Computed values

Within r2SCAN on HSE06 geometries, a complex of N replacing O and N replacing O (NO–NO) in polar orthorhombic hafnia (Pca2$_{1}$) (charge +3, spin 1/2, on the O site with 3 Hf at a mean 2.10 Å and the O site with 4 Hf at a mean 2.18 Å, about C1 symmetry, nucleus: O with 3 Hf at 2.04 to 2.16 Å, 2.62 Å from the atom with the most spin) (remark: the electron may be partly the host's own; in a test radical the isotropic part was over 25% off the all-electron value) is found to have an isotropic hyperfine parameter a for ¹⁷O of -11.2 MHz and a uniaxial hyperfine constant b of the oxygen-17 nucleus (A∥ = a + 2b) of -4.52 MHz. Tc on Zr's site in monoclinic ZrO2 (P21/c) (charge 0, spin 3/2, about C1 symmetry, nucleus: O with 1 Tc at 1.94 Å and 2 Zr at 2.07 to 2.18 Å, 1.94 Å from the atom with the most spin) was studied in PBEsol on HSE06 geometries, where its isotropic hyperfine parameter a for ¹⁷O equals -0.44 MHz, its uniaxial hyperfine constant b of the oxygen-17 nucleus (A∥ = a + 2b) equals 3.53 MHz, its e²qQ/h for ¹⁷O equals -2.67 MHz and its spin density integrated over the atom's Voronoi cell equals 0.138 electrons. Within HSE06 hybrid DFT, Ti replacing Ge (TiGe) in alpha-quartz germania (charge +1, spin 1/2, about C1 symmetry, nucleus: O with 1 Ge at 1.76 Å and 1 Ti at 1.76 Å, 2.88 Å from the atom with the most spin) (remark: a lower, rearranged state exists) is found to have an isotropic hyperfine parameter a for ¹⁷O of -2.90 MHz, a uniaxial hyperfine constant b of the oxygen-17 nucleus (A∥ = a + 2b) of -4.82 MHz, an e²qQ/h for ¹⁷O of -4.65 MHz, a quadrupolar asymmetry parameter η$_{Q}$ of 0.42, a spin density integrated over the atom's Voronoi cell of 0.027 electrons and a local s-channel spin population (PAW-sphere projection) of 0.001 electrons. An Ir interstitial defect (Ir$_{\mathrm{i}}$) in alpha-aluminum oxide (R$\bar{3}$c) (charge 0, spin 1/2, about C1 symmetry, nucleus: O with 4 Al at 1.91 to 2.04 Å and 1 Ir at 2.36 Å, 2.36 Å from the atom with the most spin) was studied in PBEsol on HSE06 geometries (remark: this charge is never the stable one), where its isotropic hyperfine parameter a for ¹⁷O equals -70.1 MHz, its uniaxial hyperfine constant b of the oxygen-17 nucleus (A∥ = a + 2b) equals -10.5 MHz, its e²qQ/h for ¹⁷O equals 2.06 MHz and its spin density integrated over the atom's Voronoi cell equals 0.076 electrons. A complex of Li replacing Ga and Zr replacing Ga (LiGa–ZrGa) in beta-gallium(III) oxide (charge +1, spin 1, on the Ga site with 4 O at a mean 1.84 Å and the Ga site with 6 O at a mean 2.00 Å, about C1 symmetry, nucleus: O with 2 Ga at 1.89 to 2.01 Å and 1 Li at 1.92 Å, 2.99 Å from the atom with the most spin) was studied in r2SCAN on HSE06 geometries (remark: in a test radical the isotropic part was over 25% off the all-electron value), where its isotropic hyperfine parameter a for ¹⁷O equals -51.1 MHz and its uniaxial hyperfine constant b of the oxygen-17 nucleus (A∥ = a + 2b) equals -58.5 MHz. Ru replacing Ti (RuTi) in rutile titania (P4$_{2}$/mnm) (charge 0, spin 1, about D2h symmetry, nucleus: O with 3 Ti at 1.95 to 1.98 Å, 4.08 Å from the atom with the most spin, mean of 8 alike) was studied in HSE06 hybrid DFT, where its isotropic hyperfine parameter a for ¹⁷O equals -0.25 MHz, its uniaxial hyperfine constant b of the oxygen-17 nucleus (A∥ = a + 2b) equals -0.30 MHz, its e²qQ/h for ¹⁷O equals 1.71 MHz, its quadrupolar asymmetry parameter η$_{Q}$ equals 0.87, its spin density integrated over the atom's Voronoi cell equals 0.002 electrons and its p-projected spin magnetization within the atom's PAW sphere equals 0.002 electrons. La on Zr's site next to N on O's site in HfZrO4 (Pc) (polar orthorhombic phase, Hf and Zr in alternate (001) planes, charge +1, spin 1/2, on the O site with 2 Hf and 2 Zr at a mean 2.19 Å, about C1 symmetry, nucleus: O with 2 Zr at 2.12 to 2.27 Å and 2 Hf at 2.13 to 2.36 Å, 2.67 Å from the atom with the most spin) was studied in HSE06 hybrid DFT, where its isotropic hyperfine parameter a for ¹⁷O equals -2.74 MHz, its uniaxial hyperfine constant b of the oxygen-17 nucleus (A∥ = a + 2b) equals -2.58 MHz, its e²qQ/h for ¹⁷O equals -1.17 MHz, its quadrupolar asymmetry parameter η$_{Q}$ equals 0.79, its spin density integrated over the atom's Voronoi cell equals 0.014 electrons and its p-projected spin magnetization within the atom's PAW sphere equals 0.011 electrons. A complex of F replacing O and S replacing O (FO–SO) in low quartz (silicon dioxide) (charge 0, spin 1/2, about C1 symmetry, nucleus: O with 2 Si at 1.61 to 1.62 Å, 1.62 Å from the atom with the most spin) was studied in PBEsol on HSE06 geometries (remark: this charge is never the stable one), where its isotropic hyperfine parameter a for ¹⁷O equals -66.2 MHz, its uniaxial hyperfine constant b of the oxygen-17 nucleus (A∥ = a + 2b) equals -10.4 MHz, its e²qQ/h for ¹⁷O equals -5.07 MHz and its spin density integrated over the atom's Voronoi cell equals 0.071 electrons.